## IrSi/GaN(10-10) metal-semiconductor junction
r2SCAN results
interface energy: 1.55 J m-2

## VIr3 on c-BN(001)
r2SCAN results
interface energy: 4.22 J m-2

## VSb2 on Ge(001)
r2SCAN results
interface energy: 0.71 J m-2

## Ni3Ge on GaN(000-1)
r2SCAN results
interface energy: 1.82 J m-2

## CoSi/diamond(111) metal-semiconductor junction
r2SCAN results
interface energy: 3.46 J m-2

## ScCu on Si(111)
r2SCAN results
interface energy: -0.66 J m-2

## ScRh/O-terminated diamond(001) metal-semiconductor junction
r2SCAN results
interface energy: -5.69 J m-2

## YIn<sub>3</sub>/O-terminated diamond(001) metal-semiconductor junction
r2SCAN results
interface energy: -3.48 J m-2

## Ni3Si on Si(001), with segregated Y
r2SCAN results
interface energy: 0.23 J m-2

## TiZn<sub>2</sub>/GaN(000-1) metal-semiconductor junction
r2SCAN results
interface energy: 0.44 J m-2

## ZrPd3 on Ga2AsP(110)
r2SCAN results
interface energy: 0.99 J m-2

## TiSi/Si(001) metal-semiconductor junction, with Zr segregation
r2SCAN results
interface energy: 1.18 J m-2